At the harmonic transition-state theory on r2SCAN+rVV10//rev-vdW-DF2 level, the reaction CH2C(O)O* → CH2* + CO2* on Ni(111) (remark: the same calculation in rev-vdW-DF2 missed its lab check on barriers) shows a log10 of the forward rate constant in s⁻¹ at 200 °C of 5.8, a log10 of the forward rate constant in s⁻¹ at 300 °C of 7.1, a log10 of the forward rate constant in s⁻¹ at 400 °C of 8.1 and a log10(k_rev/s⁻¹) at 300 °C, per site at unit coverages of 8.6. At the RPBE + transition-state theory with r2SCAN vibrations level, Si_i in Pt2Si [I4/mmm] (remark: the same calculation in r2SCAN missed its lab check on diffusion in compounds; a lower path may exist) shows a log10 D_d ∥ c (defect diffusivity in cm²/s, T = 300 °C) of -12.5. According to rev-vdW-DF2, the reaction RuO(OH)* → RuO* + OH* on Al-terminated RuAl(100) (remark: this method missed its lab check) has an activation barrier relative to the adsorbed reactant of 0.55 eV. At the HSE06 ΔSCF on r2SCAN+rVV10 geometries level, a surface Si atom (bonded to H, Si and 2 Ge; 0.1 Å below the surface's top heavy atom; one of 2 alike) of Si0.5Ge0.5(100)-2×1 with 1 ML of H (one on every dimer atom) (remark: one random arrangement of the alloy) shows a Si 2p3/2 core ionization energy (vacuum-level reference, calibrated using one measured peak) of 104.18 eV and a Si 2p3/2 relative binding energy (substrate line set to zero) of 0.18 eV. According to PBE0-D3(BJ)/SMD//B3LYP-D4, the wet-etch reaction in which aqueous OH⁻ breaks the Ge-Ge bond of germanium modeled as a Ge(GeH3)(OH)2-GeH3 cluster (explicit solvation by 3 further H2O, 1 mol dm⁻³ etchant, by an associative mechanism) (remark: this method missed its lab check; ωB97M-V's barriers for Ge and SiGe are far above those from measured etch rates) has a largest free energy barrier at 25 °C measured from the reactants or any preceding minimum of 72.3 kJ mol⁻¹ and a log10 k (Eyring, per bond, k in s⁻¹, 25 °C, 1 M etchant) of 0.1. According to HSE06 hybrid DFT, nitrogen incorporated in place of oxygen in a low-density amorphous InGaZnO4 network (mass density 5.24 g/cm³) (averaged over 7 defect sites whose anion is coordinated to 2 Ga and 1 Zn, electron chemical potential at the CBM, atomic reservoirs ½N2 and ½O2) (remark: a learned potential made the glass; not checked against measurements, and a related check on crystals missed; a single hole may be bound too weakly) has a defect formation energy E^f[X^q] for q = 0 of 4.56 eV. According to ωB97M-V/SMD//B3LYP-D4 with 12 explicit outer waters plus a DLPNO-CCSD(T) correction found without them, the aqueous equilibrium [In(H2O)6]³⁺ + CHN4⁻ ⇌ [In(CHN4)(H2O)5]²⁺ + H2O (ligand, in any protonation state: tetrazolate) (remark: the same calculation in ωB97M-V/SMD missed its lab check; the method's mean absolute error on like measurements is 2.3 log units) has a log10 K_assoc at T = 25 °C of 5.7. According to PBE0-D3(BJ)//ωB97X-D3(BJ), the reaction PbOF(g) + e⁻ → PbF⁺(g) + O⁻(g) + e⁻ (remark: not checked against measurements) has a thermodynamic threshold energy at 0 K of 8.89 eV. At the r2SCAN-D4//ωB97X-D3(BJ) level, the gas-phase oxidative addition Mo(CH2CHCH2)Cp(CO) + CH3CH2I → Mo(CH2CHCH2)(C2H5)CpI(CO) (remark: the same calculation in ωB97M-V missed its lab check on activation energies; backside and radical paths weren't searched) shows an activation enthalpy at 298 K relative to the separated reactants on the singlet surface of 38.1 kJ mol⁻¹. At the optB88-vdW//rev-vdW-DF2 level, the reaction Rh(cod)(Cp)* + O* → Rh(cyclo[CH2CH2CHCHCH2CHCHCH])(Cp)* + OH* on Rh(211) (cod: 1,5-cyclooctadiene) (remark: the same calculation in rev-vdW-DF2 missed its lab check) shows an energy barrier measured from the isolated adsorbed reactants of 1.31 eV. According to HSE06 hybrid DFT, V_Si in sinoite (Si2N2O) (spin state with total moment 0 μB for defect charge 0 and 1 μB for defect charge -1, metastable form of the defect at charge -1) (remark: one charge is never the lowest (negative U); such values missed their lab check) has a lattice relaxation energy in charge state 0, starting from the relaxed structure of charge state -1 of 1.14 eV, a S (q = 0, from the q = -1 geometry) of 15, an energy of the effective phonon mode at charge 0, 1D configuration coordinate for the 0/-1 transition of 67 meV, a lattice relaxation energy in charge state -1, starting from the relaxed structure of charge state 0 of 1.16 eV, a S (q = -1, from the q = 0 geometry) of 16 and an energy of the effective phonon mode at charge -1, 1D configuration coordinate for the 0/-1 transition of 65 meV. According to r2SCAN meta-GGA, B on Si's site next to Sn on Si's site in α-quartz SiO2 [P3221] (charge -1) (remark: such values missed their lab check) has an initial-state O 1s BE shift vs. pristine bulk (one atom, 4.2 Å from defect center) of -0.85 eV and an initial-state Si 2p BE shift vs. pristine bulk (one atom, 4.6 Å from defect center) of -0.80 eV. According to ωB97M-V/SMD//B3LYP-D4 with no outer waters, [GeCl4](aq) (tetrahedral coordination, spin singlet) has a HOMO energy of -11.897 eV, an energy of the lowest unoccupied molecular orbital (which may be diffuse) of -0.634 eV, a continuum solvation free energy ΔG_solv of 2.1 kJ mol⁻¹ and a dipole moment of 0.00 D. At the r2SCAN+rVV10 level, (3-dimethylaminopropyl)dimethylindium adsorbed on hydroxylated α-Al2O3(0001), with 15.3 bridging OH per nm² (undissociated, 0.73 molecules/nm²) shows an energy cost of deforming the surface to its adsorbed geometry of 0.06 eV, a distortion energy of the adsorbate, E_dist,ads of 0.25 eV, an interaction energy (E_int) of the distorted fragments, adsorbate and surface of -1.14 eV and a non-local dispersion part of the adsorption energy of -0.49 eV. At the RPBE//rev-vdW-DF2 level, Mo(NH2)Br3* → MoBr3* + NH2* on the Mo/N-terminated β-Mo2N(001) surface (remark: a reactant or product has no intact minimum; further bonds break past the saddle) shows an activation barrier relative to the adsorbed reactant of 1.12 eV. According to HSE06 hybrid DFT, V_C in 4H-SiC (at the k site of C, total magnetic moment 0 μ_B for q = +2 and 1 μ_B for q = +1) has a double donor level (1+/2+) above E_v of 1.67 eV and a double donor level (1+/2+) below E_c of 1.47 eV.